Calculations on shear displacement of 1/2[1-10] across the (111) slip plane in HfN (hafnium nitride) in Fm-3m, no. 225 with RPBE on r²SCAN geometries (remark: not checked against measurements) yield an unstable stacking fault energy γ_usf with in-plane relaxation also allowed of 1305 mJ/m².
Calculations on WOCl₄ on (2×1) Si₀.₅Ge₀.₅(100) with the dimer dangling bonds saturated by hydrogen, one H per dimer atom (coverage 0.82 × 10¹⁴ cm⁻², molecular state) with HSE06-D3//r²SCAN+rVV10 (remark: not checked against measurements; the gap nearly closes, so it's sensitive to the cell and method; one random arrangement of the alloy) yield an E_slab+ads − E_slab − E_ads,free of -0.97 eV.
Calculations on the reaction B-O + NH3 → B-NH2 + H-O of one molecule with one B-O bond in borosilicate glass with four B to 15 Si (modelled as Si30B8O72) (at one 1.37 Å bond picked for a low transition state, with the attacked B bonded to 3 O, and the leaving O to 1 B and 1 Si at an angle of 124° to the bond) with rev-vdW-DF2 on r²SCAN+rVV10 geometries (remark: not checked against measurements; the glass is a bond-switching model) yield an energy of the molecular precursor state relative to the gas-phase molecule plus the empty glass of -0.97 eV.
With LC-ωPBE-D3(BJ)/SMD//B3LYP-D4, we obtain for Si–H bond rupture in aqueous medium with F⁻ as the etching species (SiGe represented by the cluster SiH(GeH₃)F–H) (3 additional explicit water molecules, 1 M etchant, associative mechanism) (remark: this method missed its lab check) a free energy of the pre-reaction complex with respect to the isolated reactants at 25 °C of 42.5 kJ/mol, a Gibbs free energy change for forming the intermediate adduct from the separated reactants at 25 °C of 6.3 kJ/mol, a Gibbs energy of the second transition state relative to the separated reactants (Si-O forms, Si-H breaks and 2 H transfers, 25 °C) of 100.3 kJ/mol and a G(product complex) − G(separated reactants) at 25 °C of -73.7 kJ/mol.
With r²SCAN on a learned potential's geometries, we obtain for one oxygen atom introduced into the amorphous W₂N structure (averaged over cells) (remark: a learned potential made the glass; too high, as those sites weren't relaxed in DFT) a median energy of its other sites above the most stable of 2.06 eV.
Calculations on the third intermediate in the aqueous cleavage of the Si-O bond of Si(OH)2F-OSiH3 (a cluster model of SiO2) by water (helped by NH4⁺) (3 further explicit waters, etchant at 1 mol/L, associative path; at this point: adduct) with B3LYP-D4/C-PCM yield an internuclear distance of the scissile Si–O bond to the leaving group of 1.866 Å.
Calculations on the OH⁻ pathway for Si–O cleavage of the SiO_xN_y model cluster Si(NH₂)₂(OH)-OSiH₃ in water (3 additional explicit water molecules, 1 M etchant, associative mechanism) with DLPNO-CCSD(T)/CBS//B3LYP-D4 plus ωB97M-V/SMD solvation (remark: this method missed its lab check) yield a free energy of activation ΔG_act (25 °C, max. rise from reactants or any prior minimum) of 63.2 kJ/mol and a per-bond log10 TST rate (rate in s⁻¹) for 1 M etchant at T = 25 °C of 1.7.
Calculations on gaseous SiMe3(vinyl) with PBE0-D3(BJ) yield a r_min(Si–C), centre to ligand of 1.869 Å, a longest Si-C bond length, centre to ligand of 1.875 Å, an IAO charge on the central Si of 1.18 e and a Bader charge of the central Si atom of 2.85 e.
With r²SCAN, we obtain for monoclinic (P21/c) HfO2 with Al on 6.25% of the cation sites, Si on 3.12% of the cation sites and compensating vacancies on 1.56% of the O sites (stress-free, one quasi-random Hf29Al2SiO63 cell) a ⟨ε^S⟩, static relative permittivity of 17.2, a lowest principal static dielectric constant at constant strain of 14.6, an intermediate principal value of the clamped static dielectric tensor of 17.5 and an ε_max^S (static, largest principal value) of 19.5.
Calculations on zincblende GaN with 4.17% Sb cation substitution (stress-free, Ga₄₆Sb₂N₄₈ SQS supercell, one configuration) with LDA (remark: not checked against measurements) yield a cell parameter a of 4.487 Å.
Calculations on a C interstitial defect in baddeleyite-type hafnium oxide (ground-state configuration along the migration path) with HSE (remark: a rival form or path lies close; not checked against measurements) yield a V_rel (q = -2, EF = VBM) of 10.4 Å³ and a defect relaxation volume in charge state -2 at EF = E_CBM of 10.3 Å³.
With harmonic transition-state theory on r²SCAN+rVV10//rev-vdW-DF2, we obtain for the reaction CHNH₂(a) → CHNH(a) + H(a) on PtSi(011), Si termination, b < a < c axis convention (remark: the same calculation in rev-vdW-DF2 missed its lab check on barriers) a base-10 logarithm of the forward reaction rate constant in s⁻¹ at 200 °C of 5.4, a base-10 logarithm of the forward reaction rate constant in s⁻¹ at 300 °C of 6.7, a base-10 logarithm of the forward reaction rate constant in s⁻¹ at 400 °C of 7.6 and a log10 of the reverse rate constant in s⁻¹ at 300 °C, per site at unit coverages of 3.5.
Calculations on the reaction Co(CH2CHCH2)(CO)3(g) + 4 SiH3Cl(g) → CoSi2(s) + CH3CHCH2(g) + 2 SiCl2(g) + 3 CO(g) + 11/2 H2(g) with rev-vdW-DF2 (remark: this method missed its lab check, putting depositions too far uphill) yield a reaction energy without zero-point or thermal corrections of 2.87 eV, a reaction free energy at 200 °C with each gas at 1 bar of -1.45 eV, a reaction free energy at 300 °C with each gas at 1 bar of -2.27 eV and a reaction free energy at 400 °C with each gas at 1 bar of -3.09 eV.
With rev-vdW-DF2//r²SCAN+rVV10, we obtain for the removal of one surface atom as Ir(g) on initially bare Ir(111), after adsorbing 5.2 I per nm² (0.76 nm² cell) (remark: not checked against measurements; an upper bound) an E_removal (easiest site found, any ligands from the surface) of 8.54 eV.
Calculations on the elementary step Mo(NH₂)Cl₄* + H* → Mo(NH₂)Cl₃* + HCl* on β-Mo₂N(001) with mixed Mo/N termination with harmonic transition-state theory on r²SCAN+rVV10//rev-vdW-DF2 (remark: the same calculation in rev-vdW-DF2 missed its lab check on barriers; may include the slab's own magnetism; only an estimate, as no saddle converged) yield a log10 of the forward rate coefficient in s⁻¹ per surface site at 200 °C, for unit coverages of the reactants of -7.3, a log10 of the forward rate coefficient in s⁻¹ per surface site at 300 °C, for unit coverages of the reactants of -3.6, a log10 of the forward rate coefficient in s⁻¹ per surface site at 400 °C, for unit coverages of the reactants of -1.0 and a log10 of the reverse rate constant in s⁻¹ at 300 °C, per site at unit coverages of 7.0.
Calculations on an O atom (bonded to 2 Ga and 1 Zn at 1.86 to 1.97 Å) in amorphous InGaZnO4 (cooled at 270 K/ps) (defect-free, quenched sample 4) with HSE06 on r²SCAN geometries (remark: such values missed their lab check; a learned potential made the glass) yield a ¹⁷O QCC (C_Q) of 4.77 MHz.